First-principles data

ZrTiTe4 (zirconium titanium telluride) [No. 12], two-dimensional (2D) nanosheet, 1 monolayer; r²SCAN+D3(BJ); ΔEf: -0.83 eV per atom
CdZn7Te8 (cadmium zinc telluride) [No. 8], Cu at the Zn position (site 6 of 7), 1/21 substitution; PET-MAD-S 1.6 (machine-learned potential); substitutional energy: 1.19 eV
TaPt4 [I4/m]; SevenNet-0 (machine-learned potential); ΔEf: -0.60 eV per atom
Fe3O4 (iron oxide) [No. 63], Si at the Fe position (site 1 of 2), 1/18 substitution; r2SCAN (remark: not the ground state); net spin magnetisation per cell: 78 μB; largest atomic spin magnetic moment: 3.927 μB
(100)-oriented intermetallic W3Mo surface [No. 129], film thickness 7.9 Å; HSE06 (remark: doubtful: the cells may differ in a second way, such as a distortion that only some of them made, so their differences needn't come from the stated change); work function Φ: 4.06 eV
(100)-oriented SnHfSe2Te2 surface [No. 12], film thickness 18.6 Å; r2SCAN; DOS within ~0.2 eV of EF: 0.364 states/eV per atom
RbMgCrF6 [P312]; PBEsol; V/N: 16.0 A^3/atom
Rb2TeSe2 [No. 36]; r2SCAN (remark: doubtful); electron effective mass: 0.52 mₑ
ε-Ti2N [No. 136], C at the N position, 1/8 substitution; r2SCAN; DOS within ~0.4 eV of EF: 0.478 states/eV per atom
intermetallic MoNi3 [No. 223], neutral Mo vacancy, supercell of 32 atoms, under nickel-rich conditions; HSE06 (remark: doubtful: it includes the strain energy of another functional's geometry); ΔEf: 3.09 eV
SrO6Cl2 [No. 43], S at the Cl position, 1/8 substitution; PBEsol; net spin magnetisation per cell: 1 μB; largest atomic spin magnetic moment: 0.219 μB
intermetallic Ta2V4RhNi [No. 6]; PBEsol; theoretical band gap: 0.00 eV
(010)-oriented Rb2H2Te surface [No. 15], film thickness 8.9 Å; SCAN+rVV10; ionisation energy: 3.69 eV
SrAu3 [R-3m]; PBEsol; DOS within ~0.2 eV of EF: 0.338 states/eV per atom; Fermi velocity averaged over the Fermi surface: 8.099 10⁵ m/s; GH: 21.53 GPa; isotropic Young's modulus in the Voigt–Reuss–Hill (VRH) scheme: 57.82 GPa; second-order elastic constant C11: 136.8 GPa; second-order elastic constant C12: 76.72 GPa
(010)-oriented ZrKSe2F surface [No. 11], film thickness 3.8 Å; HISS; theoretical lowest direct bandgap: 3.236 eV
Zr6RhSn [Pm-3], neutral Rh vacancy, 32-atom cell; rev-vdW-DF2; DOS within ~0.4 eV of EF: 1.102 states/eV per atom